{"formula": "polar orthorhombic hafnia", "sg": "Pca21", "case": "complex of a F-for-O substitution and a N-for-O substitution, charge -1, spin 1/2, on the O site with 3 Hf at a mean 2.10 Å and the O site with 4 Hf at a mean 2.18 Å, about C1 symmetry, nucleus: Hf with 6 O at 2.07 to 2.42 Å and 1 F at 2.15 Å, with the most spin", "xc": "DD-PBE0 on HSE06 geometries", "remark": "this charge is never the stable one; the electron may be partly the host's own", "net spin on the atom (in its Voronoi cell) [electrons]": 0.263}
{"formula": "m-zirconium dioxide", "case": "Te-for-O substitution, charge -1, spin 1/2, on the O site with 3 Zr at a mean 2.09 Å, about C1 symmetry, nucleus: Zr with 7 O at 2.04 to 2.30 Å, 3.07 Å from the atom with the most spin", "xc": "PBEsol on HSE06 geometries", "net spin on the atom (in its Voronoi cell) [electrons]": 0.162}
{"formula": "cubic yttria", "case": "complex of an Al-for-Y substitution and a Si-for-Y substitution, charge 0, spin 1/2, on the Y site with 6 O at a mean 2.28 Å and the Y site with 6 O at a mean 2.28 Å, about C1 symmetry, nucleus: Y with 6 O at 2.20 to 2.72 Å, with the most spin", "xc": "HSE", "remark": "this charge is never the stable one", "net spin on the atom (in its Voronoi cell) [electrons]": 0.243, "net s spin on the atom (in its PAW sphere) [electrons]": 0.019, "net p spin on the atom (in its PAW sphere) [electrons]": 0.038, "net d spin on the atom (in its PAW sphere) [electrons]": 0.101, "net f spin on the atom (in its PAW sphere) [electrons]": 0.002}
{"formula": "wurtzite ZnO", "sg": "P63mc", "case": "Cu on Zn's site next to interstitial Li, charge +1, spin 1/2, about C1 symmetry, nucleus: Cu with 4 O at 1.87 to 2.29 Å and 1 Li at 2.41 Å, part of the defect and with the most spin", "xc": "HSE", "net spin on the atom (in its Voronoi cell) [electrons]": 0.769, "net s spin on the atom (in its PAW sphere) [electrons]": 0.010, "net p spin on the atom (in its PAW sphere) [electrons]": 0.007, "net d spin on the atom (in its PAW sphere) [electrons]": 0.744}
{"formula": "rutile stannic oxide", "sg": "P42/mnm", "case": "complex of a N-for-O substitution and a N-for-O substitution, charge +2, spin 1, about C1 symmetry, nucleus: Sn with 5 O at 2.01 to 2.08 Å and 1 N at 2.24 Å, 2.93 Å from the atom with the most spin", "xc": "r2SCAN on HSE06 geometries", "net spin on the atom (in its Voronoi cell) [electrons]": 0.042}
{"formula": "4H-SiC", "sg": "P63mc", "case": "C on Si's site next to S on C's site, 4H polytype, charge +1, spin 1/2, on the hexagonal site of C and the quasi-cubic site of Si, about Cs symmetry, nucleus: C with 4 Si at 1.88 to 1.90 Å, 4.38 Å from the atom with the most spin", "xc": "r2SCAN on HSE06 geometries", "net spin on the atom (in its Voronoi cell) [electrons]": 0.015}
{"formula": "zinc-blende InP", "sg": "F-43m", "case": "In on P's site, charge 0, spin 1, about C3v symmetry, nucleus: In with 4 In at 2.65 to 2.79 Å, part of the defect and with the most spin", "xc": "PBEsol on HSE06 geometries", "net spin on the atom (in its Voronoi cell) [electrons]": 0.494}
{"formula": "C", "sg": "Fd-3m", "case": "S on C's site, charge -1, spin 1/2, about C2v symmetry, nucleus: C with 4 C at 1.53 to 1.56 Å, 3.07 Å from the atom with the most spin, mean of 4 alike", "xc": "r2SCAN on HSE06 geometries", "remark": "probably depends on the cell's size", "net spin on the atom (in its Voronoi cell) [electrons]": 0.008}
{"formula": "beta-silicon nitride", "sg": "P63/m", "case": "complex of a Si-on-N antisite defect and a Ti-for-Si substitution, charge +2, spin 3/2, on the N site with 3 Si at a mean 1.74 Å, about Cs symmetry, nucleus: Si with 4 N at 1.73 to 1.74 Å, 4.85 Å from the atom with the most spin, mean of 2 alike", "xc": "PBEsol on HSE06 geometries", "remark": "the ground state is unsure", "net spin on the atom (in its Voronoi cell) [electrons]": 0.009}
{"formula": "zircon (ZrSiO4)", "case": "complex of a P-for-Si substitution and an interstitial H atom, charge -1, spin 1/2, about C1 symmetry, nucleus: Si with 4 O at 1.62 to 1.63 Å, 3.01 Å from the atom with the most spin", "xc": "HSE", "remark": "this charge is never the stable one", "net spin on the atom (in its Voronoi cell) [electrons]": 0.000}
{"formula": "gallium(III) phosphide", "case": "complex of an O-for-P substitution and a S-for-P substitution, charge +1, spin 1/2, about Cs symmetry, nucleus: P with 4 Ga at 2.36 to 2.37 Å, 9.81 Å from the atom with the most spin", "xc": "PBEsol on HSE06 geometries", "remark": "this charge is never the stable one", "net spin on the atom (in its Voronoi cell) [electrons]": 0.004}
{"formula": "aluminum nitride", "case": "complex of a N self-interstitial and a N self-interstitial, charge -1, spin 1/2, about C1 symmetry, nucleus: Al with 5 N at 1.90 to 2.00 Å, 1.91 Å from the atom with the most spin", "xc": "PBEsol on HSE06 geometries", "net spin on the atom (in its Voronoi cell) [electrons]": 0.009}
{"formula": "rutile TiO2", "sg": "P42/mnm", "case": "Pd on Ti's site, charge +2, spin 1, about Cs symmetry, nucleus: Ti with 6 O at 1.82 to 2.18 Å, 2.18 Å from the atom with the most spin, mean of 2 alike", "xc": "r2SCAN on HSE06 geometries", "remark": "a lower, rearranged state exists", "net spin on the atom (in its Voronoi cell) [electrons]": -0.018}
{"formula": "ordered Hf0.5Zr0.5O2", "sg": "Pc", "case": "complex of a La-for-Hf substitution and an interstitial H atom, polar orthorhombic phase, Hf and Zr in alternate (001) planes, charge -1, spin 1/2, about C1 symmetry, nucleus: Zr with 7 O at 2.03 to 2.30 Å, 3.53 Å from the atom with the most spin", "xc": "DD-PBE0 on HSE06 geometries", "remark": "this charge is never the stable one", "net spin on the atom (in its Voronoi cell) [electrons]": 0.007}
{"formula": "alpha-quartz silicon dioxide", "case": "complex of a S-for-O substitution and a Si vacancy defect, charge +1, spin 1/2, about C1 symmetry, nucleus: Si with 4 O at 1.59 to 1.64 Å, 2.99 Å from the atom with the most spin", "xc": "PBEsol on HSE06 geometries", "remark": "this charge is never the stable one", "net spin on the atom (in its Voronoi cell) [electrons]": 0.009}
{"formula": "zincblende Si0.5Ge0.5", "case": "Mn-for-Si substitution, an ordered alloy, charge -1, spin 2, about Cs symmetry, nucleus: Si with 4 Ge at 2.37 to 2.41 Å, 3.95 Å from the atom with the most spin, mean of 3 alike", "xc": "PBEsol on HSE06 geometries", "remark": "may be spin-contaminated", "net spin on the atom (in its Voronoi cell) [electrons]": 0.017}
{"formula": "beta-gallium(III) oxide", "case": "Li-for-Ga substitution, charge +1, spin 3/2, on the Ga site with 4 O at a mean 1.84 Å, about Cs symmetry, nucleus: Ga with 4 O at 1.82 to 1.89 Å, 3.54 Å from the atom with the most spin, mean of 2 alike", "xc": "DD-PBE0 on HSE06 geometries", "remark": "the ground state is unsure", "net spin on the atom (in its Voronoi cell) [electrons]": -0.006}
{"formula": "sapphire (aluminum oxide)", "case": "complex of a Zn-for-Al substitution and an interstitial Cu atom, charge +1, spin 1/2, about C1 symmetry, nucleus: Cu with 6 O at 1.95 to 2.09 Å, 1 Zn at 2.18 Å and 1 Al at 2.28 Å, part of the defect and with the most spin", "xc": "r2SCAN on HSE06 geometries", "net spin on the atom (in its Voronoi cell) [electrons]": 0.628}
{"formula": "gallium(III) arsenide", "case": "complex of a Ga-on-As antisite defect and a S-for-As substitution, charge 0, spin 1/2, about C1 symmetry, nucleus: Ga with 1 Ga at 2.43 Å and 3 As at 2.46 to 2.51 Å, 2.43 Å from the atom with the most spin", "xc": "DD-PBE0 on HSE06 geometries", "remark": "sensitive to the k-mesh", "net spin on the atom (in its Voronoi cell) [electrons]": 0.062}
{"formula": "silicon", "case": "complex of substitutional Au and an interstitial Li atom, charge +1, spin 3/2, about C3v symmetry, nucleus: Si with 4 Si at 2.36 Å, 5.96 Å from the atom with the most spin, mean of 6 alike", "xc": "PBEsol on HSE06 geometries", "remark": "the ground state is unsure", "net spin on the atom (in its Voronoi cell) [electrons]": 0.033}
{"formula": "IGZO", "sg": "P2/m", "case": "W-for-In substitution, Ga and Zn ordered in rows, charge +2, spin 1/2, on the In site with 6 O at a mean 2.19 Å, about Ci symmetry, nucleus: W with 6 O at 1.92 to 2.04 Å, part of the defect and with the most spin", "xc": "r2SCAN on HSE06 geometries", "remark": "sensitive to the k-mesh", "net spin on the atom (in its Voronoi cell) [electrons]": 0.737}
{"formula": "Si2N2O", "sg": "Cmc21", "case": "Cr on Si's site, charge 0, spin 1, about C1 symmetry, nucleus: Si with 1 O at 1.62 Å and 3 N at 1.71 to 1.73 Å, 3.14 Å from the atom with the most spin", "xc": "HSE", "net spin on the atom (in its Voronoi cell) [electrons]": 0.008, "net s spin on the atom (in its PAW sphere) [electrons]": 0.002, "net p spin on the atom (in its PAW sphere) [electrons]": 0.004, "net d spin on the atom (in its PAW sphere) [electrons]": 0.002}
{"formula": "HfSiO4", "sg": "I41/amd", "case": "Ti on Hf's site next to a vacancy of O, charge -2, spin 1, about Cs symmetry, nucleus: Si with 3 O at 1.69 to 1.70 Å, 2.85 Å from the atom with the most spin", "xc": "r2SCAN on HSE06 geometries", "net spin on the atom (in its Voronoi cell) [electrons]": 0.058}